{"compound": "orthorhombic Co2Ta3Hf", "space_group": "Fmm2", "method": "r2SCAN", "formation energy from the elements [eV atom⁻¹]": -0.16}
{"compound": "monoclinic Ta3HfIn3Ba5O18", "space_group": "C2/m", "system": "neutral V_In center, In-rich", "method": "r2SCANh", "E_form [eV]": 0.41}